Simulation summary

We ran r2SCAN+SOC on CaRaSe2 [R-3m, rhombohedral] and found that its theoretical energy gap is 2.2 eV.
We ran DFT (PBEsol) on Sn2AlNbO6 [Pmm2] (remark: doubtful: it relaxed to a cell whose proportions differ from the given one's by over 8%) and found that its average electron effective mass is 0.91 m0.
When W2HfSi6 [C222, orthorhombic] is calculated with PET-OMat-S (machine-learned potential) (remark: without LO-TO splitting), the highest-frequency Γ mode without LO–TO splitting is 410 cm-1.
When HfZr2N3 [Immm, orthorhombic] is calculated with MACE-MPA-0 (machine-learned potential), the E_f is -1.8 eV atom⁻¹.
We ran GFN1-xTB (tight binding) on ordered PbSe0.8Te0.2 [R-3m, rhombohedral] and found that its second-order elastic constant C44 is 105.3 GPa, its Poisson's ratio (Voigt–Reuss–Hill average) is 0.284, its polycrystalline P-wave velocity is 4.212 km/s, its transverse elastic wave velocity in the polycrystal is 2.314 km/s and its Debye temperature (elastic) is 256.8 K.
When Ti2AuAg3 [P4mm] (on the lattice of Sc2AuAg3) is calculated with AM05, the electronic DOS in a window of about ±0.2 eV centered on the Fermi energy is 0.741 states/eV per atom, the spin polarization near the Fermi level is 29.05 % and the maximum spin magnetic moment on a single atom is 0.428 Bohr magnetons.
We ran DFT (PBEsol) on YOH [R-3m, rhombohedral] and found that its E_f is -2.3 eV atom⁻¹.
We ran PET-OMat-S (machine-learned potential) on Sc3FeN [Pm-3m, cubic] and found that its incompressibility is 94 GPa.
We ran r2SCAN meta-GGA on Ta2Ca2BaO8 [R3m, rhombohedral] and found that its density is 5.763 g/cm^3, its average nearest-neighbor distance ⟨dNN⟩ is 1.964 Å, its cell length a is 5.980 Å, its lattice constant c is 19.74 Å, its mean bond length at the Ba site for 4-fold coordination is 2.511 Å and its mean bond length at the Ca site for 4-fold coordination is 2.450 Å.
We ran GW (G0W0 from r2SCAN) on K3NaMoWO8 [P3m1] and found that its theoretical energy gap is 7.2 eV.
When AlWSe4 [Cmmm, orthorhombic] is calculated with r2SCAN meta-GGA, the mean atomic volume is 22 A^3/atom.
When CoGa2Se4 [I-42m] (+0.75% biaxial strain in the (001) plane) is calculated with HSE06 hybrid DFT, the highest phonon frequency at q = 0 for the cell used in the calculation is 292.2 cm-1, the maximum spin magnetic moment on a single atom is 2.589 Bohr magnetons, the strain energy Es is 0.742 meV per atom and the average in-plane stress (tensile positive) is 0.623 GPa.
We ran PET-OMAD-S (machine-learned potential) on ordered MgSe0.5Te0.5 [R-3m, rhombohedral] ((0001)-plane biaxial strain: -2.4%) and found that its mean atomic volume is 22 A^3/atom.
We ran DFT (PBEsol) on Nb3Rh [Fm-3m] (remark: without LO-TO splitting) and found that its highest-frequency Γ mode without LO–TO splitting is 227 cm-1.
When PbTi3 [P63/mmc, hexagonal] is calculated with r2SCAN meta-GGA, the mean atomic volume is 18 A^3/atom.
We ran DD-RSH-CAM on γ-indium monoselenide ([1-100]–[0001] shear strain: +3%) and found that its theoretical energy gap is 1.5 eV. Experiment gives unstrained InSe (rhombohedral, R3m) a band gap of 1.32 eV (indirect).
We ran DFT (PBEsol) on Na2ScGaS4 [I-4] and found that its incompressibility is 28 GPa.
When NiPtNb2 [Cmmm, orthorhombic] is calculated with HISS, the mean atomic volume is 15 A^3/atom.
When TaHfBa2O6 [Fm-3m, cubic] is calculated with DFT-LDA, the electronic DOS in a window of about ±0.2 eV centered on the Fermi energy is 0.186 states/eV per atom.
We ran MACE-MPA-0 (machine-learned potential) on Y3O4Br [P4/mmm] (remark: doubtful: the cell is unstable against strain in DFT) and found that its second-order elastic constant C11 is 187.4 GPa, its second-order elastic constant C12 is 58.40 GPa, its second-order elastic constant C13 is 13.79 GPa, its second-order elastic constant C33 is 77.37 GPa and its second-order elastic constant C44 is -9.98 GPa.
We ran evGW0@r2SCAN on CdKRbS2 [I-4m2, tetragonal] and found that its theoretical Eg (direct) is 2.496 eV.
When Rb2ScCl5 [P4/mmm] is calculated with WC, the theoretical Eg (direct) is 3.339 eV.
We ran r2SCAN meta-GGA on TaMoC2 [P3m1, trigonal] and found that its electronic DOS in a window of about ±0.2 eV centered on the Fermi energy is 0.422 states/eV per atom.
When h-boron nitride is calculated with HSE06+BSE, the binding energy Eb of the lowest-energy direct exciton is 0.803 eV, the lowest bright exciton energy is 5.207 eV and the refractive index at 589 nm including excitonic effects is 2.179. In the lab, it shows an exciton binding energy of 130 meV (hexagonal) and a refractive index of 1.952 (3-coordinated, at 589 nm, mean over crystal directions).